Simulation summary

Calculations on Er2Ni2In (Cmmm) with r2SCAN yield an Im ε_inter at ħω = 0.5 eV of 68, an Im ε_inter at ħω = 0.75 eV of 46, an Im ε_inter at ħω = 1 eV of 28, an Im ε_inter at ħω = 1.25 eV of 22, an Im ε_inter at ħω = 1.5 eV of 23 and an Im ε_inter at ħω = 2 eV of 15.
Calculations on YCu2AlGe (I4mm) with r2SCAN yield a CIE L* of 74, a redness (a*) of 2, a CIELAB b* of 3 and a chroma C* of 4.